First-principles data

With ωB97M-V//ωB97X-D3(BJ), we obtain for gaseous Pt(CO)3(SMe2) (name: tricarbonyl(dimethyl sulfide)platinum) an energy change of the cation on relaxation from the neutral geometry of -0.72 eV. With r2SCAN+rVV10, we obtain for a surface Ga atom (bonded to 3 N, and to I of the adsorbate; 0.1 Å below the adsorbate-free surface's top heavy atom) beside reacted SiH2I2 (split into H2ISi (on Ga and N) and I (on Ga)) on bare GaN(101̄0) surface (at a coverage of 1.01/nm²) (remark: other products may be lower) a distance from Ga to its nearest bonded N neighbour of 1.81 Å, a maximum bond distance r_max(Ga–N) of 1.93 Å and a d(Ga–I_ads) of 2.71 Å. Calculations on Al grain boundary diffusion along the Σ9 (221)[11̄0] symmetric tilt boundary in fcc Ir with r²SCAN (remark: this method missed its lab check) yield a solute segregation energy from the preferred site in bulk iridium (negative for binding) of -0.15 eV. Calculations on the etch step (*N)SiF3 + HCl(g) → *NH + SiClF3(g) (HCl breaking the last Si-N back bond; once the site has reacted with 2 HF; the site also has a dative bond to *NH2) on NH₂/NH-terminated β-Si₃N₄(101̄0) (4.5 NH₂/nm², 4.5 NH/nm²) (lateral cell size: 1.32 nm²) with HSE06-D3(BJ)//r2SCAN+rVV10 (remark: not checked against measurements) yield a reaction energy from separated reactants to separated products of 0.22 eV. With r2SCAN+rVV10//rev-vdW-DF2, we obtain for cyclo[C(CH₃)(SiH₃)CHCHCHCH] on the Si-terminated (021) surface of ZrSi₂ (c < a < b setting) (remark: the same calculation in rev-vdW-DF2 missed its lab check on binding energies) a ΔG of adsorption at 200 °C and a pressure of 10 Pa, harmonic adsorbate model of 0.01 eV, a ΔG of adsorption at 300 °C and a pressure of 10 Pa, harmonic adsorbate model of 0.32 eV and a ΔG of adsorption at 400 °C and a pressure of 10 Pa, harmonic adsorbate model of 0.64 eV. Calculations on an F atom (in C4F6; bonded to C; F-C 1.36 Å; one of 4 alike) of reacted hexafluorobutadiene (inserted into a surface Si-O bond) on dried amorphous SiO2, with strained, exposed Si and 1.4 free OH per nm² (coverage 0.69 per nm²) with PBEsol ΔSCF on r2SCAN+rVV10 geometries (remark: not checked against measurements; one small patch, and a learned potential made the glass; the surface is metastable, as it has a lower form; other products may be lower) yield a core-level F 1s binding-energy shift (relative to F bonded to C in gaseous C4F6, a weighted mean over 6 such atoms) of -1.13 eV. With ωB97X-D3(BJ), we obtain for the bimolecular gas-phase exchange WBr₅ + AlI₃ → WBr₄I + AlBrI₂ a ΔrS(298 K, 1 bar) of 10.7 J/(mol K) and a zero-point energy difference (products minus reactants) of -0.3 kJ mol⁻¹. With ωB97M-V//ωB97X-D3(BJ), we obtain for the pre-reaction complex for the gas-phase abstraction reaction WF₆ + GeH₃ → WF₅ + GeH₃F (multiplicity: doublet) (remark: not checked against measurements; strong spin-orbit coupling is left out) a H − H(separated reactants) at 298 K of -0.8 kJ mol⁻¹. With r²SCAN, we obtain for a Ge vacancy near the SiO₂/strained Si₀.₇₅Ge₀.₂₅(110) interface (in-plane lattice parameter of Si) (2.9 Å into the Si₀.₇₅Ge₀.₂₅ from interface 1, site bonded to 1 Ge + 3 Si, EF at the Si₀.₇₅Ge₀.₂₅ VBM, vs. Ge) (remark: one site in one model; not checked against measurements) an E^f (q = -1) of 3.74 eV and an E^f (q = -2) of 4.29 eV. Calculations on HfO₂ in the tetragonal P42/nmc phase with 3.12% calcium and 6.25% tantalum substitution on the cation sublattice (no applied stress, one SQS realization with cell contents Hf₂₉Ta₂CaO₆₄) with r²SCAN (remark: not checked against measurements; the tetragonal cell is distorted, and is tetragonal only on average) yield a shortest edge length of the pseudo-cubic unit cell of 5.088 Å, a second-longest pseudocubic lattice parameter of 5.093 Å and a pseudocubic long-axis length of 5.148 Å. With r2SCAN+rVV10, we obtain for the ligand transfer F* + HBr → Br* + HF, which hands Br to a top Ga atom (originally bonded to 5 F) on GaF₃(011̄2) surface at its five-coordinated site (in-plane supercell area: 2.01 nm2) a ΔE_ZPE for the reaction, from isolated reactants to isolated products of 0.05 eV. Calculations on Nb on Hf's site next to interstitial H in monoclinic HfO2 (P21/c) (net spin 1 μB at charge +1 and 0 μB at charge 0, in a metastable form at charge +1) with HISS (remark: this method missed its lab check) yield a transition level ε(1+/0) measured from the VBM of 4.35 eV and a transition level ε(1+/0) measured down from the CBM of 2.23 eV. With PBEsol with a finer k-mesh on r2SCAN+rVV10 geometries, we obtain for a shorted metal-ferroelectric-metal structure of Pca2_1 Hf₀.₅Zr₀.₅O₂(001) with N-terminated TiN(111) as top and bottom electrodes (8 cation planes thick, ordered alloy, rock-salt TiN strained to fit the film, abrupt single-domain model, polarization counted from cubic fluorite, with 1 O added for each outermost cation at its top interface, polarized toward the top interface) (remark: the same calculation in HSE06 missed its lab check; an electrode reconstructed) an n-type Schottky barrier with polarisation pointing away from the interface of 1.85 eV, an electron Schottky barrier height with polarization pointing toward the interface of 2.00 eV, a p-type Schottky barrier with polarisation pointing away from the interface of 2.19 eV and a hole Schottky barrier height with polarization pointing toward the interface of 2.04 eV. Calculations on a loss peak (mostly the O-H stretch of OH bonded to Ga and In) in the infrared difference spectrum (after less before, reacting groups only, field normal to the surface, 20 cm-1 line width) of the step O-H* + SiH3(NiPr2) → O-SiH3* + HNiPr2 on amorphous InGaZnO₄ with 6.9 OH/nm² (slab model with a cell area of 1.2 nm²) with r2SCAN+rVV10 (remark: not checked against measurements; one small patch, and a learned potential made the glass; the product may have lower forms) yield an IR intensity loss per cell (equivalent single line of the same peak height) of 23 km/mol. Calculations on HfO₂ (polar orthorhombic Pca2₁) doped with Y on 12.5% of the cation sublattice and charge-balanced by vacancies on 3.12% of O sites (coherent with the (111) plane of the polar phase at +2% biaxial strain, in its own most stable orientation, one SQS supercell (Hf₂₈Y₄O₆₂)) with GGA-PBEsol (remark: not checked against measurements) yield a total energy relative to the ferroelectric orthorhombic (Pca2_1) film of 0.0 meV per formula unit. Calculations on the reaction Sn* + 4 F* + 2 SiBr4(g) → Sn vacancy + SnF2Br2(g) + 2 SiFBr3(g) at a top Sn atom (originally bonded to 5 O and 1 F) on fluorinated rutile SnO2(110), with 9.3 F per nm² (1.29 nm² cell) with rev-vdW-DF2//r2SCAN+rVV10 (remark: r2SCAN+rVV10 missed its lab check on which materials etch; sensitive to the slab's thickness) yield an overall reaction energy, normalized per atom removed of 2.56 eV. Calculations on O vacancy close to the GaN(0001)/Al₂SiO₅ interface (depth 2.6 Å in a-Al₂SiO₅ from interface 1 with the Ga face (0001) of GaN, site with 2 Si neighbours) with TASK (remark: one site in one model; shallow levels aren't counted; a nearby site is lower; a lower state of another sort isn't counted; includes a wider rearrangement of the stack; a lower structure may be missing) yield a stable charge state q at EF = EV (GaN) of 2 e and a stable charge state at the CBM of GaN of 0.00 e. Calculations on the second intermediate in the aqueous cleavage of the Si-H bond of SiH(CH3)2-H (a cluster model of hydrogen-rich SiC or SiCO) by OH⁻ (3 further explicit waters, etchant at 1 mol/L, associative path; at this point: with the bond broken and a new group on the center) with ωB97M-V/SMD//B3LYP-D4 yield an IAO net charge q(Si) of the central atom of 1.41 e, a q_IAO(leaving H) of -0.59 e and a new-bond Si–O Wiberg index of 0.76. Calculations on PF2O adsorbed on Rh(100) with rev-vdW-DF2 (remark: this method missed its lab check) yield a formation energy w.r.t. H₂O(g) + PH₃(g) + HF(g) + H₂(g) of -3.16 eV. Calculations on randomly distributed substitutional Ag on Al sites in cubic scandium trialuminide (Pm3̄m, cubic) (concentration 16% on the aluminum sublattice, 12.0 per 100 sites overall) with r2SCAN on PBEsol geometries yield a density of states at the Fermi level of 0.33 states/(eV atom). With GGA-PBEsol, we obtain for the band of the C-H stretch of CH3 bonded to N (the higher in wavenumber of 2 such; one mode per cell) at the reacting site after the step SiMe3(NMe2) → SiMe3* + NMe2* on bare InP(110) surface (slab model with a cell area of 1.5 nm²) (remark: not checked against measurements; the product may have lower forms) an out-of-plane IR intensity per cell of 21 km/mol. Calculations on Cl on O's site in amorphous Ga-Zn oxide (Ga:Zn = 2:1) with r²SCAN (remark: a learned potential made the glass; not checked against measurements) yield a std. dev. of ΔEr among sites (O vacancy filling, reactant ½Cl₂, charge state 0 to +1, Fermi level at the CB minimum) of 0.41 eV and a std. dev. of ΔEr among sites (O vacancy filling, reactant ½Cl₂, charge state +2 to +1, Fermi level at the CB minimum) of 0.20 eV. With r²SCAN, we obtain for an O atom (neighbours Ga at 1.77 Å (which has 4 O), Ga at 1.79 Å (4 O); 2.09 Å from the defect) at an O vacancy (charge +2; the missing O was bonded to 3 Ga; nearest metals Ga at 1.6 Å, Ga at 2.2 Å, Ga at 2.6 Å, Ga at 3.3 Å and Ga at 3.4 Å) in amorphous gallium-zinc oxide (5:1 Ga:Zn) (remark: such values missed their lab check; a learned potential made the glass; includes a lasting rearrangement of the glass) a ¹⁷O QCC (C_Q) of -5.20 MHz and a quadrupolar asymmetry of 0.76. Calculations on the gas-phase protolysis Pt(CH3)3Cp + CH3CH2OH → Pt(CH3CH2O)(CH3)2Cp + CH4 with transition-state theory with Eckart tunneling on PW6B95-D3(BJ)//ωB97X-D3(BJ) (remark: the same calculation in ωB97M-V missed its lab check on rates) yield a common logarithm of the high-pressure limiting rate coefficient in cm³ molecule⁻¹ s⁻¹ at 100 °C of -40.8, a common logarithm of the high-pressure limiting rate coefficient in cm³ molecule⁻¹ s⁻¹ at 200 °C of -35.5, a common logarithm of the high-pressure limiting rate coefficient in cm³ molecule⁻¹ s⁻¹ at 300 °C of -32.0 and a common logarithm of the high-pressure limiting rate coefficient in cm³ molecule⁻¹ s⁻¹ at 400 °C of -29.4. With DD-PBE0 on HSE06 geometries, we obtain for Ge at the Zr position next to Hf at the Zr position (Ge_Zr–Hf_Zr) in monoclinic zirconium dioxide (P2₁/c, monoclinic) (q = -1, S = 1/2, approximately C1 symmetry) (remark: this charge is never the stable one) a net spin magnetization summed over all Ge sites of 0.48 electrons, a net spin magnetization summed over all Hf sites of 0.00 electrons, a net spin magnetization summed over all O sites of 0.47 electrons and a net spin magnetization summed over all Zr sites of 0.05 electrons. With RPBE on r2SCAN geometries, we obtain for vacancy-mediated K diffusion in cubic nickel disilicide (Fm3̄m, cubic) (substitutional on the Si site, paired with V_Si) (remark: not checked against measurements; activation energies built on it missed their lab check) a migration energy for three-dimensional diffusion of 2.18 eV and a peak energy of the highest impurity–vacancy exchange step, measured from the most strongly bound impurity–vacancy pair of 2.18 eV. With HSE06 on r2SCAN geometries, we obtain for the 36 Ga atoms in amorphous oxide with a metal composition of In:Ga:Zn = 2:3:1 (melt-quench model no. 5, without defects) (remark: such values missed their lab check; a learned potential made the glass) a mean absolute C_Q(⁷¹Ga) (all sites) of 15.3 MHz, a mean abs(C_Q) of ⁷¹Ga (23 sites, Ga–O CN = 4) of 15.1 MHz and a mean abs(C_Q) of ⁷¹Ga (13 sites, Ga–O CN = 5) of 15.6 MHz. With RPBE on rescaled rev-vdW-DF2 geometries, we obtain for Zr in place of one Ir atom 0.6 Å below the Si-terminated IrSi(011) surface (axes b < a < c, Zr relaxes off the site) (remark: the same calculation in rev-vdW-DF2 missed its lab check on pure metals; reference state: a whole plane shifted sideways, so it may depend on the slab's size) a segregation energy E_seg with respect to the same type of site at a depth of 3.5 Å (negative if this site is favoured) of -0.09 eV. Calculations on gaseous GaHBr (name: bromohydridogallium) with binary-encounter-Bethe (BEB) theory on Hartree-Fock orbitals with an ωB97M-V threshold (remark: this method missed its lab check) yield a peak electron-impact TICS of 7.75 Å². With RPBE//rev-vdW-DF2, we obtain for CHOH adsorbed on the Mo(321) surface precovered with 5.4 × 10^14 I atoms/cm² (periodic surface cell of 1.11 square nanometres) (remark: the same calculation in rev-vdW-DF2 missed its lab check on clean surfaces) a ΔE_form with CH₄, H₂O and H₂ gases as the energy reference of 2.82 eV and a ΔE_ads relative to the clean surface (positive = weaker adsorption) of 1.09 eV. With r2SCAN-D4/SMD//B3LYP-D4 with no outer waters, we obtain for the aqueous conversion of [Cd(SO4)2(H2O)4]²⁻ (octahedral, singlet, ligand bound by 2 sulfuryl O) to [Cd(SO4)2(H2O)5]²⁻ (pentagonal bipyramidal, singlet, ligand bound by 2 sulfuryl O) (balanced by liquid water; ligand, in any protonation state: sulfate) (remark: not checked against measurements) a standard Gibbs free energy change at 25 °C of 17.3 kJ mol⁻¹. Calculations on Ni at the Mg position (Ni_Mg) in cubic magnesium oxide (Fm3̄m, cubic) (charge -1, spin 1/2, about D2h symmetry, nucleus: O with 5 Mg at 2.05 to 2.09 Å and 1 Ni at 2.15 Å, 2.15 Å from the atom with the most spin, mean of 2 alike) with HSE yield a ¹⁷O isotropic hyperfine coupling constant of -25.7 MHz, an anisotropic part b of the ¹⁷O hyperfine interaction (A∥ = a_iso + 2b) of -4.10 MHz, a quadrupolar coupling constant χ of oxygen-17 of -0.90 MHz, a η_EFG of 0.02, an atomic spin population (Voronoi partitioning) of 0.019 electrons and a net s-electron spin within the atom's projector augmented-wave sphere of 0.003 electrons.